Calculated properties

Task: estimate the r2SCAN+rVV10 with HSE06 band edges result for AlP(110) [F-43m] on GaP(110) [F-43m] (remark: this method missed its lab check).
Answer: ΔEc (AlP relative to GaP) -0.61 eV